Ag4B9Se9 (P-1) / DFT (r2SCAN) / Bader partial charge averaged over Ag sites: 0.35 e / Bader partial charge averaged over B sites: 0.47 e / Bader partial charge averaged over Se sites: -0.62 e
Sn2SrZn2 (C2/m, no. 12) / DFT (r2SCAN) / bulk modulus K: 52 GPa
Co3Fe5 (P4/mmm, no. 123) / DFT (r2SCAN) / reflectance at 450 nm: 53 % / reflectance at 550 nm: 52 % / reflectance at 633 nm: 54 % / reflectance at 650 nm: 54 %
Sr2AmRuO6 (P21/c) / DFT (r2SCAN) / magnitude of the spin contribution to the americium magnetic moment in the presence of SOC: 4.54 μ_B / magnitude of the spin contribution to the ruthenium magnetic moment in the presence of SOC: 1.21 μ_B / total spin magnetization with SOC: 2.84 μB per formula unit
MgPt4Sc2Y (R-3m, no. 166) / DFT (r2SCAN) / elastic constant C11: 198 GPa / elastic constant C12: 101 GPa / elastic constant C13: 99.4 GPa / elastic constant C33: 109 GPa / elastic constant C44: 37.8 GPa / elastic constant C14: -12.0 GPa
CH3O3PPb (R-3, no. 148) / r2SCAN+rVV10 / pressure coefficient of the band gap dE_g/dP: -35.1 meV/GPa / theoretical ∂Eg/∂(ln V): 0.42 eV / theoretical hydrostatic deformation potential of the lowest direct gap (dE/d ln V): 0.29 eV / K: 12.0 GPa
Fe2HfPd9 (P4/mmm, no. 123) / DFT (r2SCAN) / formation energy: -0.39 eV per atom
AgAsO3 (R-3, no. 148) / DFT (r2SCAN) / O 2p PDOS per atom integrated over occupied states: 4.9 / oxygen 2p band centre (filled states only, valence band top at zero): -3.73 eV